First-principles data

[r2SCAN + T-matrix and Boltzmann transport] 4H-SiC (space group P63mc), La on C's site, 4H polytype, hexagonal (h) C site, charge +2, 1 unpaired electron, La relaxed off the site, no free-carrier scattering, averaged over directions (remark: this method missed its lab check on dopants that give free carriers; the defect's scattering is probably a little low; leaves out scattering by the defect's spin or reorientation): κph (T = 300 K, n_def = 1 × 10¹⁷ cm⁻³) = 423 W/mK, phonon thermal conductivity at 300 K and a defect density of 1 × 10¹⁸ cm⁻³ = 392 W/mK, κL at 300 K with 1 × 10¹⁹ defects/cm³ = 281 W/mK, lattice thermal conductivity (LTC) with 1 × 10^20 defects/cm^3 at T = 300 K = 115 W/mK
[PBEsol (partly with r2SCAN force constants) + T-matrix and Boltzmann transport] bixbyite In2O3 (space group Ia-3), Bi on In's site, C2-symmetric In site, charge +2, no free-carrier scattering, 1e20 defects/cm³ (remark: the same calculation in r2SCAN missed its lab check on dopants that give free carriers): LTC at 300 K with the defect modelled solely by its mass difference ΔM = 11.7 W/mK
[r2SCAN + T-matrix and Boltzmann transport] wurtzite aluminium nitride, Cr at an interstitial site (Cr_i), q = +3, S = 3/2, n_def = 1×10²⁰ cm⁻³, without phonon–carrier scattering, orientational average (remark: this method missed its lab check on dopants that give free carriers; the defect's scattering is probably a little low; leaves out scattering by the defect's spin or reorientation): lattice thermal conductivity at 300 K with a boundary scattering length of 20 nm = 24.6 W/mK, lattice thermal conductivity at 300 K with a boundary scattering length of 100 nm = 47.3 W/mK, lattice thermal conductivity at 300 K with a boundary scattering length of 1000 nm = 82.0 W/mK
[r2SCAN + T-matrix and Boltzmann transport] zinc-blende ZnSe (space group F-43m), As on Zn's site, charge +1, no free-carrier scattering, 1e20 defects/cm³ (remark: this method missed its lab check on dopants that give free carriers; the defect's scattering is probably a little low): lattice thermal conductivity at 300 K with a boundary scattering length of 20 nm = 3.29 W/mK, lattice thermal conductivity at 300 K with a boundary scattering length of 100 nm = 5.65 W/mK, lattice thermal conductivity at 300 K with a boundary scattering length of 1000 nm = 8.37 W/mK
[r2SCAN + T-matrix and Boltzmann transport] alpha-Ga2O3 (space group R-3c), Cl on O's site, charge +1, no free-carrier scattering, 1e20 defects/cm³, averaged over directions (remark: this method missed its lab check on dopants that give free carriers): LTC at 300 K with the defect modelled solely by its mass difference ΔM = 16.3 W/mK
[PBEsol (partly with r2SCAN force constants) + T-matrix and Boltzmann transport] cubic zinc telluride (ZnTe) (space group F-43m, cubic), Ge atom occupying a Te lattice site (Ge_Te), [defect] = 1×10²⁰ cm⁻³, q = -2, ignoring scattering from mobile carriers (remark: the same calculation in r2SCAN missed its lab check on dopants that give free carriers; the defect's scattering is probably a little low; the change in the bonds probably reaches beyond the atoms calculated): lattice thermal conductivity at 300 K with a boundary scattering length of 20 nm = 2.49 W/mK, lattice thermal conductivity at 300 K with a boundary scattering length of 100 nm = 5.14 W/mK, lattice thermal conductivity at 300 K with a boundary scattering length of 1000 nm = 10.8 W/mK
[HSE06 (partly with r2SCAN force constants) + T-matrix and Boltzmann transport] β-Si3N4 (space group P63/m), As on N's site, 6h N site, charge -2, As relaxed off the site, no free-carrier scattering, 1e20 defects/cm³, averaged over directions (remark: the same calculation in r2SCAN missed its lab check on dopants that give free carriers; the defect's scattering is probably a little low; may not be converged in the phonon mesh; this method makes the pure crystal's conductivity far too high): lattice thermal conductivity at 300 K with a boundary scattering length of 20 nm = 14.7 W/mK, lattice thermal conductivity at 300 K with a boundary scattering length of 100 nm = 24.3 W/mK, lattice thermal conductivity at 300 K with a boundary scattering length of 1000 nm = 37.5 W/mK
[PBEsol (partly with r2SCAN force constants) + T-matrix and Boltzmann transport] diamond-cubic Ge (space group Fd-3m), Mn on Ge's site, neutral, 3 unpaired electrons, 1e20 defects/cm³ (remark: the same calculation in r2SCAN missed its lab check; leaves out scattering by the defect's spin or reorientation; from a small supercell, whose images affect the defect strongly; the host's gap nearly or wholly closes in this functional): LTC at 300 K with the defect modelled solely by its mass difference ΔM = 49.1 W/mK, phonon thermal conductivity at 300 K with defect-induced force-constant changes but no mass difference = 23.3 W/mK
[r2SCAN + T-matrix and Boltzmann transport] zinc-blende GaSb (space group F-43m), Cu on Ga's site, charge -2, no free-carrier scattering, 1e20 defects/cm³ (remark: this method missed its lab check on dopants that give free carriers; the defect's scattering is probably a little low): phonon thermal conductivity at 300 K with defect-induced force-constant changes but no mass difference = 29.9 W/mK
[HSE06 (partly with r2SCAN force constants) + T-matrix and Boltzmann transport] rhombohedral IGZO (ZnInGaO4) (space group R3m, rhombohedral), Fe atom occupying an In lattice site (Fe_In), ordered supercell, q = 0, 5 unpaired spins, defect density 1e20 cm⁻³ (remark: the same calculation in r2SCAN missed its lab check; leaves out scattering by the defect's spin or reorientation; the real, disordered material conducts heat much less well): c-axis lattice thermal conductivity κL at 300 K = 17.1 W/mK
[PBEsol (partly with r2SCAN force constants) + T-matrix and Boltzmann transport] zincite (zinc monoxide), Pb atom occupying a Zn lattice site (Pb_Zn), charge state 0, defect concentration 1×10²⁰ cm⁻³, orientational average (remark: the same calculation in r2SCAN missed its lab check): lattice thermal conductivity at 300 K with a boundary scattering length of 20 nm = 8.57 W/mK, lattice thermal conductivity at 300 K with a boundary scattering length of 100 nm = 14.4 W/mK, lattice thermal conductivity at 300 K with a boundary scattering length of 1000 nm = 19.5 W/mK
[r2SCAN + T-matrix and Boltzmann transport] wurtzite gallium mononitride (space group P63mc, hexagonal), Fe at an interstitial site (Fe_i), defects with charge +2 and 4 unpaired electrons, no phonon scattering by free carriers, mean over crystal directions (remark: this method missed its lab check on dopants that give free carriers; the defect's scattering is probably a little low; leaves out scattering by the defect's spin or reorientation): κph (T = 300 K, n_def = 1 × 10¹⁷ cm⁻³) = 240 W/mK, phonon thermal conductivity at 300 K and a defect density of 1 × 10¹⁸ cm⁻³ = 232 W/mK, κL at 300 K with 1 × 10¹⁹ defects/cm³ = 186 W/mK, lattice thermal conductivity (LTC) with 1 × 10^20 defects/cm^3 at T = 300 K = 90.6 W/mK, lattice thermal conductivity at 300 K for a defect concentration of 1 × 10²¹ cm⁻³ = 32.6 W/mK
[HSE06 (partly with r2SCAN force constants) + T-matrix and Boltzmann transport] wurtzite InN (space group P63mc), interstitial Fe, charge +2, 4 unpaired electrons, no free-carrier scattering, 1e20 defects/cm³, averaged over directions (remark: the same calculation in r2SCAN missed its lab check on dopants that give free carriers; the defect's scattering is probably a little low; leaves out scattering by the defect's spin or reorientation): lattice thermal conductivity κL at 300 K with the defect modeled as a massless force-constant perturbation = 58.8 W/mK
[r2SCAN + T-matrix and Boltzmann transport] zinc-blende GeSi, Cr at an interstitial site (Cr_i), ordered model, q = +1, spin moment 5 μB, without phonon-carrier scattering, n_def = 1×10²⁰ cm⁻³ (remark: this method missed its lab check on dopants that give free carriers; leaves out scattering by the defect's spin or reorientation; the real, disordered material conducts heat much less well): lattice thermal conductivity κL at 300 K with the defect modeled as a massless force-constant perturbation = 99.8 W/mK